Simulation summary

Crystal  System  Method  Remark  Adsorption energy (negative if bound) [eV]
EtOH adsorbed on dried amorphous SiO2, with strained, exposed Si and 1.4 free OH per nm²  coverage 0.69 per nm², intact  RPA@PBEsol//r2SCAN+rVV10  the same calculation in CCSD(T)-corrected RPA+rSE missed its lab check; one small patch, and a learned potential made the glass; the surface is metastable, as it has a lower form  -1.31